tetragonal InZr2Sb2 (P4/mbm, #127)
functional: r2SCAN
absolute value of the nuclear quadrupole coupling constant of indium: 615 MHz
highest In NQR frequency: 102 MHz
electric field gradient Vzz at Sb: 9.94 ×10²¹ V/m²
EFG asymmetry parameter η at the Sb site: 0.13
absolute value of the nuclear quadrupole coupling constant of antimony: 130 MHz
highest Sb NQR frequency: 39.0 MHz